Simulation summary

Task: estimate the PBEsol ΔSCF on r²SCAN+rVV10 geometries result for a Si atom (in C3H9Si; bonded to 3 C, and to Si of the surface) of reacted SiMe3Cl (split into C3H9Si (on Si) and Cl (on Si)) on bare Si(111), with adatoms and rest atoms (2×2) (coverage 0.65 per nm²) (remark: its lab check passed, but had no case like this; the real surface's full reconstruction is left out; other products may be lower).
Answer: Si 2p3/2 binding energy (referenced to the vacuum level of the adsorbate-free surface, calibrated to one measured line) 104.63 eV and Si 2p3/2 binding energy shift relative to the substrate peak 0.41 eV

Task: estimate the PBEsol ΔSCF on r²SCAN+rVV10 geometries result for a surface Si atom (bonded to 3 N and H; 0.4 Å below the adsorbate-free surface's top heavy atom) beside intact adsorbed B2H6 on bare (0001) β-Si₃N₄ (at a coverage of 0.67/nm²) (remark: its lab check passed, but had no case like this; the surface is metastable, as it has a lower form; at best metastable, as a reacted form is lower).
Answer: Si 2p3/2 binding energy (referenced to the vacuum level of the adsorbate-free surface, calibrated to one measured line) 107.04 eV and Si 2p3/2 binding energy shift relative to the substrate peak 0.32 eV

Q: What does HSE06 ΔSCF on r²SCAN+rVV10 geometries give for a Si atom (bonded to 3 H and N; one of 3 alike) of intact adsorbed trisilylamine on amorphous HfO₂ bearing 6.7 fluorine atoms per square nanometer (at a coverage of 0.84/nm²) (remark: its lab check passed, but had no case like this; one small patch, and a learned potential made the glass; the surface is metastable, as it has a lower form)?
A: The Si 2p3/2 binding energy (referenced to the vacuum level of the adsorbate-free surface, calibrated to one measured line) is 107.48 eV.

Q: What does HSE06 ΔSCF on r²SCAN+rVV10 geometries give for a surface Si atom (bonded to Si and 2 Ge, and to C of the adsorbate; 0.5 Å below the adsorbate-free surface's top heavy atom) beside intact adsorbed C2H4 on uncovered (100) face of Si₀.₅Ge₀.₅, reconstructed into asymmetric dimers with primitive (2×2) periodicity (at a coverage of 0.82/nm²) (remark: one random arrangement of the alloy)?
A: The Si 2p3/2 binding energy (referenced to the vacuum level of the adsorbate-free surface, calibrated to one measured line) is 103.99 eV and the Si 2p3/2 binding energy shift relative to the substrate peak is -0.23 eV.